Simulation summary

Task: estimate the GFN1-xTB (tight binding) result for CSi5N8 (I-4).
Answer: CBM effective mass 1.00 m_e